Calculated properties

When thermal ALD of TiSi2 on Si-terminated C49-TiSi2(021) (axes a < c < b) from Ti(N(CH3)2)2Cl2, then SiH3CH3 (doses: 10 Pa for 2 s then 100 Pa for 10 s, with 5 s purges) is calculated with a mean-field microkinetic model on r2SCAN+rVV10//rev-vdW-DF2 (worse than guessing on published processes) (remark: this model missed its lab check; growth from the precursor alone may be false; the model has no sink for the precursor's carbon, so any that stays limits growth; saturation is unsure, as dense layers rebuild the surface; no growth of TiSi2, with solid TiN favoured; that may be false, as this functional puts deposition too far uphill), the net areal density of Si atoms added per cycle at 200 °C is 0.00 atoms/nm² and the net areal density of Ti atoms added per cycle at 200 °C is 0.00 atoms/nm².

When thermal ALD of Ti5Si3 on Si/Ti-terminated Ti5Si3(0001) from Ti(CH3)2Cp2, then SiH2I2 (doses: 10 Pa for 2 s then 100 Pa for 10 s, with 5 s purges) is calculated with a mean-field microkinetic model on RPBE//rev-vdW-DF2 (worse than guessing on published processes) (remark: this model missed its lab check; the model has no sink for the precursor's carbon, so any that stays limits growth; etching; that may be false, as this functional puts deposition too far uphill; etching may be this functional's error), the net areal density of Si atoms added per cycle at 200 °C is -0.094 atoms/nm² and the net areal density of Ti atoms added per cycle at 200 °C is -0.16 atoms/nm².

We ran a mean-field microkinetic model on rev-vdW-DF2 (worse than guessing on published processes) on thermal ALD of TiSi on Si-terminated TiSi(210) (axes b < c < a) from Ti(N(CH3)2)3Cp, then SiH3CH3 (doses: 10 Pa for 2 s then 100 Pa for 10 s, with 5 s purges) (remark: this model missed its lab check; the model has no sink for the precursor's carbon, so any that stays limits growth; no growth of TiSi, with solid SiC favoured; that may be false, as this functional puts deposition too far uphill) and found that its net areal density of Si atoms added per cycle at 200 °C is 0.00 atoms/nm², its net areal density of Ti atoms added per cycle at 200 °C is 0.00 atoms/nm², its net areal density of Si atoms added per cycle at 400 °C is 0.00 atoms/nm² and its net areal density of Ti atoms added per cycle at 400 °C is 0.00 atoms/nm².

When thermal ALD of ZrSi2 on Si-terminated ZrSi2(021) (axes c < a < b) from ZrCpCl3, then SiH3Cl (doses: 10 Pa for 2 s then 100 Pa for 10 s, with 5 s purges) is calculated with a mean-field microkinetic model on r2SCAN+rVV10//rev-vdW-DF2 (worse than guessing on published processes) (remark: this model missed its lab check; the model has no sink for the precursor's carbon, so any that stays limits growth; saturation is unsure, as dense layers rebuild the surface; no growth of ZrSi2, with solid ZrCl3 favoured; that may be false, as this functional puts deposition too far uphill; not yet steady), the net areal density of Si atoms added per cycle at 100 °C is 0.029 atoms/nm² and the net areal density of Zr atoms added per cycle at 100 °C is 0.00 atoms/nm².